{"compound": "Ni4Nb5P4", "space_group": "P-1", "system": "Au substitutional on Ni, sublattice concentration 1/8", "method": "SCAN+rVV10", "remark": "doubtful: it includes the strain energy of another functional's geometry", "substitution energy E_sub [eV]": 1.82}
{"compound": "La2Sc4Ge3O2", "space_group": "I4/mmm", "system": "(101) surface, 12.6 Å film", "method": "HSE", "N(E) within ~0.2 eV of E_F [states/eV per atom]": 0.450}
{"compound": "In4IrCa", "space_group": "Pmma", "system": "(001) face, 22.3 Å slab", "method": "GGA-PBEsol", "surface energy γ [J m-2]": 0.95}
{"compound": "VZr2Se6", "space_group": "C2/m", "method": "HSE06+D3(BJ)", "remark": "doubtful: the cells may be in different spin or electronic states, so their differences needn't come from the stated change", "N(E) within ~0.4 eV of E_F [states/eV per atom]": 0.105, "spin polarisation near the Fermi level [%]": 51.74, "largest atomic spin magnetic moment [μB]": 1.183}
{"compound": "CoAu2AgIn", "space_group": "P3m1", "system": "Pd substituting for Co, 1 in 6", "method": "OFR2", "N(E) within ~0.4 eV of E_F [states/eV per atom]": 0.569, "spin polarisation near the Fermi level [%]": -39.17, "total spin magnetic moment of the cell [μB]": 8.01, "largest atomic spin magnetic moment [μB]": 1.732}
{"compound": "Ca2AuGe2", "space_group": "C2/m", "system": "(010) surface, 6.6 Å film", "method": "r²SCAN+SOC", "N(E) within ~0.2 eV of E_F [states/eV per atom]": 0.538}
{"compound": "Ag4Zn2Ga5", "space_group": "C2/m", "method": "HSE", "N(E) within ~0.4 eV of E_F [states/eV per atom]": 0.268}
{"compound": "Li2BaSrSb2", "space_group": "P-3m1", "method": "r²SCAN+D3(BJ)-ATM", "E_f [eV atom⁻¹]": -1.16}
{"compound": "Co3Mn4", "space_group": "R-3", "system": "Mg substitutional on Mn (next to 6 Co and 2 Mn), sublattice concentration 1/16", "method": "r²SCAN", "N(E) within ~0.4 eV of E_F [states/eV per atom]": 0.830, "spin polarisation near the Fermi level [%]": 42.90, "total spin magnetic moment of the cell [μB]": 59.98, "largest atomic spin magnetic moment [μB]": 3.606}
{"compound": "PtSe4", "system": "Sb substitutional on Pt in a sheet, sublattice concentration 1/4", "method": "r²SCAN", "unit-cell parameter a [Å]": 5.062, "lattice parameter b [Å]": 7.126, "thickness between the outermost atoms [Å]": 4.140, "mean dopant–neighbour distance over the 6 closest atoms [Å]": 2.795, "relative change in area per atom [%]": 3.413}
{"compound": "WSnO5", "space_group": "C2", "method": "GW (G0W0@r²SCAN)", "calculated largest spacing between adjacent energy levels near the Fermi level [eV]": 4.006, "calculated ε(lowest unoccupied) − ε(highest occupied) [eV]": 4.006}
{"compound": "IrSc3O", "space_group": "R-3c", "system": "(10-10) face, 3.5 Å slab", "method": "r²SCAN+D3(BJ)-ATM", "calculated band gap E_g [eV]": 0.00}